Simulation summary

Compound  Space group  Theory  Remark  E_form [eV atom⁻¹]
La6 P1 S5  C2/m, monoclinic  PET-MAD-S 1.6 (machine-learned potential)  -  -2.37
Ta3IrRu3Al  I4mm  DFT-PBEsol  -  -0.49
Hf2 Se3 Te1  Pm, monoclinic  r²SCAN+D3(BJ)  -  -1.40
Au3 In2 Pd1  C2/m, monoclinic  OFR2  doubtful: it includes the strain energy of another functional's geometry  -0.21